| Formula | Case | Method | Remark | Adsorption-induced vacuum level shift ΔE_vac (relative to the surface without adsorbate) [eV] |
|---|---|---|---|---|
| α-cristobalite SiO2(101) with 4.9 single silanols per nm² | adsorbed product of the step O-SiMe2(NMe2)* + O3 → O-SiMe(NMe2)(CH2-OOOH)* (earlier: SiMe2(NMe2)2 binds at O-H and loses NMe2 as HNMe2), coverage 0.61 per nm² | r²SCAN on r²SCAN+rVV10 geometries | the product may have lower forms | -0.53 |